DFT results

At the SevenNet-l3i5 (machine-learned potential) level, MgMn2Te3 in P-3m1, trigonal shows an elastic constant C44 of 12.86 GPa, a polycrystalline Poisson's ratio ν (Hill average) of 0.337, a longitudinal wave speed c_L in a polycrystal of 3.207 km s⁻¹, a transverse wave speed c_T in a polycrystalline solid of 1.590 km s⁻¹ and a Debye temperature Θ_D from the average sound velocity of 181.2 K.
At the PET-OMAD-S (machine-learned potential) level, SrAg2Al2 in I4/mmm, tetragonal shows an elastic constant C44 of 25.24 GPa, a polycrystalline Poisson's ratio ν (Hill average) of 0.336, a longitudinal wave speed c_L in a polycrystal of 4.047 km s⁻¹, a transverse wave speed c_T in a polycrystalline solid of 2.010 km s⁻¹ and a Debye temperature Θ_D from the average sound velocity of 241.1 K.
According to DFT (PBEsol), Mg3Hg3Se2Te4 in P3m1, trigonal (on the lattice of Cd3Hg3Se2Te4) has an elastic constant C44 of 10.57 GPa, a polycrystalline Poisson's ratio ν (Hill average) of 0.343, a longitudinal wave speed c_L in a polycrystal of 3.074 km s⁻¹, a transverse wave speed c_T in a polycrystalline solid of 1.505 km s⁻¹ and a Debye temperature Θ_D from the average sound velocity of 158.0 K.
At the MACE-MPA-0 (machine-learned potential) level, InBP2 in P-4m2, tetragonal shows an elastic constant C44 of 20.14 GPa, a polycrystalline Poisson's ratio ν (Hill average) of 0.371, a H_V (empirical estimate) of 3.430 GPa, a longitudinal wave speed c_L in a polycrystal of 5.056 km s⁻¹, a transverse wave speed c_T in a polycrystalline solid of 2.291 km s⁻¹ and a Debye temperature Θ_D from the average sound velocity of 293.5 K.
At the GFN1-xTB (tight binding) level, wurtzite indium arsenide shows an elastic constant C44 of 11.21 GPa, a polycrystalline Poisson's ratio ν (Hill average) of 0.374, a H_V (empirical estimate) of 2.213 GPa, a longitudinal wave speed c_L in a polycrystal of 3.600 km s⁻¹, a transverse wave speed c_T in a polycrystalline solid of 1.617 km s⁻¹ and a Debye temperature Θ_D from the average sound velocity of 178.6 K. In the lab, InAs (F-43m) shows a Poisson's ratio of 0.28 (polycrystal), a longitudinal speed of sound of 4.35 km/s and a transverse speed of sound of 2.35 km/s. In the lab, InAs (sphalerite, F-43m) shows a Vickers hardness of 3.3 GPa and a Debye temperature of 249 K.
At the DFT (PBEsol) level, In3P2Sb in I-4m2 (remark: doubtful) shows an elastic constant C44 of 32.60 GPa, a polycrystalline Poisson's ratio ν (Hill average) of 0.309, a H_V (empirical estimate) of 3.743 GPa, a longitudinal wave speed c_L in a polycrystal of 4.162 km s⁻¹, a transverse wave speed c_T in a polycrystalline solid of 2.189 km s⁻¹ and a Debye temperature Θ_D from the average sound velocity of 239.3 K.
According to SevenNet-0 (machine-learned potential), AlSc2InN4 in P4/mmm, tetragonal has an elastic constant C44 of 117.6 GPa.
According to CHGNet 0.3.0 (machine-learned potential), Ba2FeTaO6 in P4/mmm (remark: not the ground state) has an elastic constant C44 of 62.59 GPa, a polycrystalline Poisson's ratio ν (Hill average) of 0.278, a longitudinal wave speed c_L in a polycrystal of 5.426 km s⁻¹, a transverse wave speed c_T in a polycrystalline solid of 3.007 km s⁻¹ and a Debye temperature Θ_D from the average sound velocity of 414.7 K.